Calculated properties

Crystal, Case, Method, Remark, Electron affinity [eV]
SnMgSi2O6, "nanosheet, parallel-stacked bilayer, Sn on top of Mg", LDA, doubtful, 1.15
NpO2F2 (neptunyl difluoride), "nanosheet, parallel-stacked bilayer, O on top of F", HSE06, -, 6.05
AlGaSeS, nanosheet, LDA, doubtful, 3.63
Sc2Se3 (scandium sesquiselenide), "nanosheet, parallel-stacked bilayer, Se on top of Se", LDA, -, 5.14
BSe, "sheet, two layers, parallel, Se over B", HSE06+D3, -, 2.74
PbAt2, "nanosheet, 180°-twisted bilayer, At-on-At stacking", r2SCAN+rVV10+SOC, -, 4.23
GeP, "sheet, two layers, parallel, P over a deeper P", r2SCAN, -, 4.47
Ag2BrI, "nanosheet, bilayer, 0° twist, I at the hollow site", r2SCAN+D3(BJ), doubtful, 4.68
LaFI2, sheet, r2SCAN+D3(BJ), -, 3.67
Te2Se, nanosheet, r2SCAN+rVV10, doubtful, 4.91
Ga2TeSe, nanosheet, LDA, doubtful, 4.12
Po3Bi2, "nanosheet, 2L, θ = 0°, Po aligned over a deeper Po atom", HSE06+D3, -, 4.51
WSTe, "nanosheet, parallel-stacked bilayer, S on top of W", r2SCAN+D3(BJ), doubtful, 3.08
SnGeTe2, "nanosheet, parallel-stacked bilayer, Sn on top of Te", r2SCAN+rVV10, doubtful, 4.81
LuOBr (lutetium oxide bromide), "nanosheet, parallel-stacked bilayer, Br on top of O", r2SCAN+D3(BJ), -, 3.20
CdBr2 (cadmium dibromide), "nanosheet, 180°-twisted bilayer, Br-on-Br stacking", PBEsol+D3, -, 4.27
Pb2Bi2S5, "sheet, two layers, turned 180°, S over a deeper S", r2SCAN, -, 5.19
MgCaSbI, "nanosheet, 180°-twisted bilayer, I-on-I stacking", r2SCAN+D3(BJ), -, 3.56
Po2Bi2S, nanosheet, HSE06+D3, -, 4.17
HgSnSe2, "nanosheet, parallel-stacked bilayer, Se on top of Se", r2SCAN+rVV10, doubtful, 4.26
In2SeS, "sheet, two layers, parallel, S over In", rev-vdW-DF2, doubtful, 4.81
GaTeSiAs, "nanosheet, parallel-stacked bilayer, Te on top of Si", PBEsol+D3(BJ), doubtful, 4.65
VSe2H, "nanosheet, parallel-stacked bilayer, Se on top of V", HSE06+D3, -, 4.08
SiS2, "sheet, two layers, parallel, S over a deeper S", HSE12s, -, 4.82